Calculated properties

Crystal; Space group; Case; Theory; Remark; Result
CaCuScTe2Se; Cmcm, orthorhombic; electron transport; HSE06 with spin–orbit coupling; -; "Seebeck coefficient α for a doping density of 1e+18/cm³ at 600 K -518 μV K⁻¹; Seebeck coefficient α for a doping density of 1e+19/cm³ at 600 K -323 μV K⁻¹; Seebeck coefficient α for a doping density of 1e+20/cm³ at 600 K -148 μV K⁻¹; Seebeck coefficient α for a doping density of 1e+21/cm³ at 600 K -56 μV K⁻¹"
CdZn4O5; I-4m2, tetragonal; electron transport; r2SCAN with spin–orbit coupling; The undoped crystal's own electrons and holes change the coefficient by 10 μV/K or more up to 10¹⁸ per cm³ at 900 K, and the second set's often at heavier doping and lower temperature too. Those values hang on the gap, and on giving electrons and holes the same relaxation time. r2SCAN usually makes a gap too narrow. HSE06 gives these bands a gap of 1.88 eV; "Seebeck coefficient α for a doping density of 1e+18/cm³ at 600 K -349 μV K⁻¹; Seebeck coefficient α for a doping density of 1e+19/cm³ at 600 K -170 μV K⁻¹; Seebeck coefficient α for a doping density of 1e+20/cm³ at 600 K -58 μV K⁻¹"